Computed values

CrMnB4 (Pmmm) was studied in PBEsol (remark: not the ground state), where its formation energy per atom equals -0.34 eV/atom.
orthorhombic GaAl$_2$NSb$_2$ (#44) was studied in PBE, where its formation energy per atom equals -0.18 eV/atom.
Within RPBE, Li2BiNbO6 (R3) (remark: doubtful: it includes the strain energy of another functional's geometry) is found to have a formation energy per atom of -1.73 eV/atom.
Within SevenNet-l3i5 (machine-learned potential), a freestanding sheet of VS$_2$ is found to have a formation energy per atom of -0.87 eV/atom.
Ta2Nb5VN8 (P3m1) was studied in PET-MAD-S 1.6 (machine-learned potential), where its formation energy per atom equals -0.95 eV/atom.
Within MACE-MPA-0 (machine-learned potential), Sr2HfPbO6 (C2/m) is found to have a formation energy per atom of -2.71 eV/atom.
ScAsSe2Te (R3m) was studied in PBE+D3(BJ), where its formation energy per atom equals -0.73 eV/atom.
Within MACE-MPA-0+D3(BJ) (machine-learned potential), trigonal YGa$_2$N$_3$ (#156) is found to have a formation energy per atom of -0.79 eV/atom.
tetragonal YSc$_2$InN$_4$ (#139) was studied in PBEsol, where its formation energy per atom equals -1.37 eV/atom.
Within r2SCAN, Ga5Al3P4As4 (Cm) is found to have a formation energy per atom of -0.56 eV/atom.
orthorhombic Zr$_3$TiO$_8$ (#38) was studied in LDA (remark: doubtful: it includes the strain energy of another functional's geometry), where its formation energy per atom equals -3.68 eV/atom.
rhombohedral Si$_5$C$_4$Ge (#160) was studied in PET-OMat-S (machine-learned potential), where its formation energy per atom equals -0.02 eV/atom.
orthorhombic Sr$_3$HfZr$_2$O$_9$ (#65) was studied in LDA (remark: doubtful: it includes the strain energy of another functional's geometry), where its formation energy per atom equals -3.69 eV/atom.
tetragonal CoSn$_3$ (#136) was studied in PET-OMat-S (machine-learned potential), where its formation energy per atom equals 0.12 eV/atom.
Within PBE, tetragonal CsRbSn$_2$Br$_6$ (#123) is found to have a formation energy per atom of -1.29 eV/atom.
Within MS2, monoclinic CoRu$_2$NiSi$_4$ (#6) (remark: doubtful: it includes the strain energy of another functional's geometry) is found to have a formation energy per atom of -0.43 eV/atom.
Ta2NbC3 (P-3m1) was studied in PBEsol (remark: doubtful: it includes the strain energy of another functional's geometry), where its formation energy per atom equals -0.67 eV/atom.
Within PBEsol, hexagonal LaPbP (#187) is found to have a formation energy per atom of -0.53 eV/atom.
Within TPSS, Zn₆SeSTe₄ (P3) (remark: doubtful: it includes the strain energy of another functional's geometry) is found to have a formation energy per atom of -0.48 eV/atom.
orthorhombic SnGePb (#44) was studied in PBEsol, where its formation energy per atom equals 0.17 eV/atom.
tetragonal RbNaPb$_2$I$_6$ (#123) was studied in LDA, where its formation energy per atom equals -1.06 eV/atom.
orthorhombic GaSBr (#59) was studied in SevenNet-0+D3(BJ) (machine-learned potential), where its formation energy per atom equals -0.84 eV/atom.
orthorhombic MoReSn$_2$S$_8$ (#25) was studied in LDA (remark: doubtful: it includes the strain energy of another functional's geometry), where its formation energy per atom equals -0.42 eV/atom.
Hf3ZrO8 (P-4m2) was studied in r2SCAN, where its formation energy per atom equals -3.85 eV/atom.
trigonal ZrNbN$_2$ (#164) was studied in PBE, where its formation energy per atom equals -1.37 eV/atom.
Within r2SCAN, tetragonal MnCoPt$_3$Ni$_3$ (#115) (remark: doubtful: it includes the strain energy of another functional's geometry) is found to have a formation energy per atom of -0.26 eV/atom.
Within PBE, hP12-WB2 (P63/mmc) is found to have a formation energy per atom of -0.34 eV/atom.
Within PBE+D3, trigonal MgCu$_2$N$_2$ (#164) (remark: doubtful: it includes the strain energy of another functional's geometry) is found to have a formation energy per atom of 0.22 eV/atom.
GeSi4C5 (R3m) was studied in PW91 (remark: doubtful: it includes the strain energy of another functional's geometry), where its formation energy per atom equals -0.10 eV/atom.
Within MACE-MPA-0 (machine-learned potential), hexagonal SrPbSn (#194) is found to have a formation energy per atom of -0.41 eV/atom.
Within PBE+D3(BJ), orthorhombic B$_4$N$_3$P (#44) is found to have a formation energy per atom of -0.52 eV/atom.
Within revTPSS, orthorhombic HfTa$_2$NbSi$_4$ (#25) (remark: doubtful: it includes the strain energy of another functional's geometry) is found to have a formation energy per atom of -0.42 eV/atom.